interstitial H near the a-La₂O₃/a-SiO₂ interface, 1.6 Å deep in the a-La₂O₃ layer measured from interface 1, with bonds to 1 La and 1 O when charged +1, and to 3 La when charged -1
functional: TASK
remark: one site in one model; a metastable level in HSE06; the H stays a proton, with its electrons on the stack's own atoms; not converged with the cell's size; its depth differs with its charge; the same calculation in HSE06 missed its lab check
transition level above valence band of amorphous La2O3 (0/-1): 1.07 eV